Computed values

Compound & Space group & Method & Lowest ω$_{opt}$(Γ) (< 0 if imaginary) [cm^-1] & λ$_{ep}$ & Electron mean free path (EMFP) at room temperature [nm] \\
\hline
Mg$_6$NZn$_2$ & Fm-3m & DFT-PBEsol & 63.75 & 0.294 & 14.93 \\